Computed values

compound & system & functional & remark & average length of the bonds undergoing the stretching vibration [Å] & Cartesian interatomic force constant along the bond [eV/Å²] & H···O hydrogen bond distance [Å] \\
\hline
α-cristobalite SiO2(101) with 4.9 single silanols per nm² & band of the O-H stretch of hydrogen-bonded OH bonded to Si (one mode per cell) at the reacting site after the step O-Hf(C5H5)(NMe2)(OH)* + H2O → O-Hf(C5H5)(OH)2* + HNMe2 (earlier: HfCp(NMe2)3 binds at O-H and loses NMe2 as HNMe2, then H2O replaces the grafted group's NMe2 with OH, releasing HNMe2), 1.6 nm² cell & r2SCAN+rVV10 & the product may have lower forms & 0.983 & 40.0 & 1.83 \\